DFT results

Compound & Space group & Case & Functional & Calculated band gap [eV] \\
\hline
In5AlP4As2 & P3m1 & +2.4% biaxial strain in the (0001) plane, other dimensions held & GW (G₀W₀@HSE06) & 1.18 \\